## GaN (P63mc) at a doping level of 1.2×10²¹ cm⁻³ (2.78% substitution of Ga by Zn), neutral dopants arranged periodically, fixed undoped r2SCAN cell, without spin-orbit interaction
LAK on r2SCAN geometries results
remark: not checked against measurements
host-core-aligned shift of the valence band maximum (VBM) with doping: 0.154 eV
VBM spectral weight: 80 %
projection of the VBM state onto Zn: 6.5 %
shift of the conduction band minimum on doping, referenced to the host atomic cores: 0.064 eV
conduction-band-edge spectral weight after doping: 100 %
percentage contribution of zinc to the conduction band minimum (CBM): 0.7 %

## InAs (F-43m) with Ge replacing 3.12% of the As atoms (5.6×10²⁰ cm⁻³), periodic dopant array, charge state q = 0, cell fixed to the undoped r2SCAN+rVV10 lattice, no SOC
LAK on r2SCAN geometries results
remark: not checked against measurements
host-core-aligned shift of the valence band maximum (VBM) with doping: 0.122 eV
VBM spectral weight: 92 %
projection of the VBM state onto Ge: 7.1 %
shift of the conduction band minimum on doping, referenced to the host atomic cores: 0.075 eV
conduction-band-edge spectral weight after doping: 99 %
percentage contribution of germanium to the conduction band minimum (CBM): 1.4 %

## Ca-substituted InGaZnO<sub>4</sub> (R3m, 11.1% of the Zn sublattice, 1.4×10²¹ cm⁻³), non-SOC calculation, crystal with distinct Ga and Zn layers, ordered array of charge-neutral dopants, undoped lattice constants from r2SCAN
LAK on r2SCAN geometries results
remark: not checked against measurements
host-core-aligned shift of the valence band maximum (VBM) with doping: -0.082 eV
VBM spectral weight: 89 %
projection of the VBM state onto Ca: 0.7 %
shift of the conduction band minimum on doping, referenced to the host atomic cores: 0.072 eV
conduction-band-edge spectral weight after doping: 97 %
percentage contribution of calcium to the conduction band minimum (CBM): 0.4 %

## SiGe (F-43m) with P replacing 1.56% of the Si atoms (3.7×10²⁰ cm⁻³), ordered alloy, periodically repeated neutral dopants, lattice constants fixed at the undoped r2SCAN values, no SOC
HSE06 on r2SCAN geometries results
remark: not checked against measurements
host-core-aligned shift of the valence band maximum (VBM) with doping: -0.026 eV
VBM spectral weight: 99 %
projection of the VBM state onto P: 0.6 %
shift of the conduction band minimum on doping, referenced to the host atomic cores: -0.045 eV
conduction-band-edge spectral weight after doping: 97 %
percentage contribution of phosphorus to the conduction band minimum (CBM): 3.1 %

## ZnO (P63mc) at a doping level of 2.6×10²¹ cm⁻³ (6.25% substitution of Zn by Si), neutral dopants arranged periodically, fixed undoped r2SCAN cell, without spin-orbit interaction
HSE06 on r2SCAN geometries results
remark: not checked against measurements
host-core-aligned shift of the valence band maximum (VBM) with doping: -0.066 eV
VBM spectral weight: 68 %
projection of the VBM state onto Si: 0.1 %
shift of the conduction band minimum on doping, referenced to the host atomic cores: -0.693 eV
conduction-band-edge spectral weight after doping: 92 %
percentage contribution of silicon to the conduction band minimum (CBM): 3.1 %

## Al-doped Si (Fd-3m, 3.12 at.% substitutional Al, 1.5×10²¹ cm⁻³), neutral dopants arranged periodically, fixed undoped r2SCAN cell, without spin-orbit interaction
r2SCAN results
remark: not checked against measurements
host-core-aligned shift of the valence band maximum (VBM) with doping: 0.200 eV
VBM spectral weight: 92 %
projection of the VBM state onto Al: 5.0 %
shift of the conduction band minimum on doping, referenced to the host atomic cores: 0.102 eV
conduction-band-edge spectral weight after doping: 98 %
percentage contribution of aluminum to the conduction band minimum (CBM): 2.1 %

## Si<sub>3</sub>Ge (P-4m2) at a substitutional Te doping level of 1.5×10²¹/cm³ (4.17% of Si positions), ordered alloy, periodic array of neutral dopants, site beside 2 Si and 2 Ge, at the undoped r2SCAN lattice, site symmetry mm2, no spin-orbit coupling
r2SCAN results
remark: not checked against measurements; another form is close in energy, and other methods may prefer it
host-core-aligned shift of the valence band maximum (VBM) with doping: -0.192 eV
VBM spectral weight: 92 %
projection of the VBM state onto Te: 5.7 %
shift of the conduction band minimum on doping, referenced to the host atomic cores: -0.121 eV
conduction-band-edge spectral weight after doping: 89 %
percentage contribution of tellurium to the conduction band minimum (CBM): 3.9 %

## SiGe (F-43m) with C replacing 1.56% of the Si atoms (3.7×10²⁰ cm⁻³), ordered alloy, periodically repeated neutral dopants, lattice constants fixed at the undoped r2SCAN values, no SOC
r2SCAN results
remark: not checked against measurements
host-core-aligned shift of the valence band maximum (VBM) with doping: -0.003 eV
VBM spectral weight: 99 %
projection of the VBM state onto C: 0.7 %
shift of the conduction band minimum on doping, referenced to the host atomic cores: -0.007 eV
conduction-band-edge spectral weight after doping: 96 %
percentage contribution of carbon to the conduction band minimum (CBM): 1.8 %

## SnO2 (P42/mnm) with Si on 3.12% of the Sn sites (8.6×10²⁰ cm⁻³), periodic array of neutral dopants, at the undoped r2SCAN lattice, no spin-orbit coupling
TASK on r2SCAN geometries results
remark: not checked against measurements
host-core-aligned shift of the valence band maximum (VBM) with doping: 0.135 eV
VBM spectral weight: 80 %
projection of the VBM state onto Si: 0.0 %
shift of the conduction band minimum on doping, referenced to the host atomic cores: -0.034 eV
conduction-band-edge spectral weight after doping: 100 %
percentage contribution of silicon to the conduction band minimum (CBM): 0.9 %

## InGaZnO4 (R3m) with Sb on 25% of the Ga sites (3.1×10²¹ cm⁻³), crystal with Ga and Zn in separate layers, periodic array of neutral dopants, at the undoped r2SCAN lattice, no spin-orbit coupling
r2SCAN results
remark: not checked against measurements
host-core-aligned shift of the valence band maximum (VBM) with doping: 0.012 eV
VBM spectral weight: 86 %
projection of the VBM state onto Sb: 0.3 %

## F-43m 3C-SiC with 0.926% N occupancy of the C site (4.5×10²⁰ cm⁻³), neutral dopants arranged periodically, fixed undoped r2SCAN cell, without spin-orbit interaction
LAK on r2SCAN geometries results
remark: not checked against measurements
host-core-aligned shift of the valence band maximum (VBM) with doping: -0.017 eV
VBM spectral weight: 98 %
projection of the VBM state onto N: 0.2 %
shift of the conduction band minimum on doping, referenced to the host atomic cores: -0.038 eV
conduction-band-edge spectral weight after doping: 99 %
percentage contribution of nitrogen to the conduction band minimum (CBM): 0.5 %

## Si<sub>3</sub>Ge (P-4m2) at a substitutional Ga doping level of 1.5×10²¹/cm³ (4.17% of Si positions), ordered alloy, periodic array of neutral dopants, site beside 2 Si and 2 Ge, at the undoped r2SCAN lattice, site symmetry mm2, no spin-orbit coupling
HSE06 on r2SCAN geometries results
remark: not checked against measurements; another form is close in energy, and other methods may prefer it
host-core-aligned shift of the valence band maximum (VBM) with doping: 0.210 eV
VBM spectral weight: 94 %
projection of the VBM state onto Ga: 6.6 %
shift of the conduction band minimum on doping, referenced to the host atomic cores: 0.089 eV
conduction-band-edge spectral weight after doping: 99 %
percentage contribution of gallium to the conduction band minimum (CBM): 2.7 %

## β-Ga2O3 (C2/m) with Ce on 4.17% of the Ga sites (1.6×10²¹ cm⁻³), periodic array of neutral dopants, site beside 6 O, at the undoped r2SCAN lattice, site symmetry m, no spin-orbit coupling
r2SCAN results
remark: not checked against measurements; dopant states pin the Fermi level, so the carrier count is an estimate
host-core-aligned shift of the valence band maximum (VBM) with doping: -0.033 eV
VBM spectral weight: 89 %
projection of the VBM state onto Ce: 0.5 %
E<sub>v</sub>(minority spin) − E<sub>v</sub>(majority spin): 0.000 eV
shift of the conduction band minimum on doping, referenced to the host atomic cores: 0.152 eV
conduction-band-edge spectral weight after doping: 90 %

## 3C-SiC (F-43m) with Al on 1.56% of the Si sites (7.6×10²⁰ cm⁻³), periodic array of neutral dopants, at the undoped r2SCAN lattice, no spin-orbit coupling
HSE06 on r2SCAN geometries results
remark: not checked against measurements
host-core-aligned shift of the valence band maximum (VBM) with doping: 0.100 eV
VBM spectral weight: 90 %
projection of the VBM state onto Al: 1.9 %
shift of the conduction band minimum on doping, referenced to the host atomic cores: 0.040 eV
conduction-band-edge spectral weight after doping: 100 %
percentage contribution of aluminum to the conduction band minimum (CBM): 0.7 %

## SiGe (F-43m) with C on 3.7% of the Ge sites (8.7×10²⁰ cm⁻³), ordered alloy, periodic array of neutral dopants, at the undoped r2SCAN lattice, no spin-orbit coupling
HSE06 on r2SCAN geometries results
remark: not checked against measurements
host-core-aligned shift of the valence band maximum (VBM) with doping: -0.009 eV
VBM spectral weight: 96 %
projection of the VBM state onto C: 1.1 %
shift of the conduction band minimum on doping, referenced to the host atomic cores: -0.049 eV
conduction-band-edge spectral weight after doping: 89 %
percentage contribution of carbon to the conduction band minimum (CBM): 2.9 %

## Nb-doped 2H-MoTe<sub>2</sub> (P63/mmc, 12.5% of Mo sites substituted, 1.6×10²¹ cm⁻³), bulk layered host at its undoped r2SCAN+rVV10 lattice constants, regularly spaced neutral dopants, without spin-orbit effects
TASK on r2SCAN+rVV10 geometries results
remark: not checked against measurements
host-core-aligned shift of the valence band maximum (VBM) with doping: 0.149 eV
VBM spectral weight: 94 %
projection of the VBM state onto Nb: 9.2 %
E<sub>v</sub>(minority spin) − E<sub>v</sub>(majority spin): 0.018 eV
shift of the conduction band minimum on doping, referenced to the host atomic cores: 0.077 eV
conduction-band-edge spectral weight after doping: 93 %